DFT results

* zircon-type HfO$_4$Si, Si antisite on the Hf site, charge-state-specific ground-state geometry: DD-r²SCAN (remark: not checked against measurements) minimum principal component of the elastic dipole tensor, charge state -2, Fermi level at the valence band maximum (positive for expansion) 12.1 eV, second-largest principal value of the elastic dipole tensor P$_{ij}$ at q = -2 with the Fermi level at the valence band edge (positive sign for expansion) 17.5 eV, largest principal value of the elastic dipole tensor in charge state -2 with the Fermi level at the VBM (positive for lattice expansion) 20.2 eV